Simulation summary

PET-OMAD-S (machine-learned potential) run on HfTi2Nb3N6 (Pmm2) finished: E_form = -1.58 eV atom⁻¹
optB86b-vdW run on B2CTe (R3m) (remark: doubtful: it includes the strain energy of another functional's geometry) finished: E_form = 0.73 eV atom⁻¹
r²SCAN run on 4H-SiC (No. 186) finished: E_form = -0.36 eV atom⁻¹; vs observed: formation enthalpy = -66.6 kJ/mol (4H)
LDA run on ScAl3N4 (No. 221) finished: E_form = -1.69 eV atom⁻¹